DFT results

ThRuHg in Cmcm; r²SCAN; plasma energy ħω_p 3.47 eV; root mean square (RMS) electron velocity on the Fermi surface 4.77 ×10⁵ m/s; ρ·λ 21.0 ×10⁻¹⁶ Ω m²; minimum unscreened plasma frequency 2.50 eV; plasma frequency along the direction where it is highest 4.04 eV; resistivity × MFP along the best axis 16.6 ×10⁻¹⁶ Ω m²
BaCuCmO2(BO3) in P4bm; HSE06; calculated energy gap 2.8 eV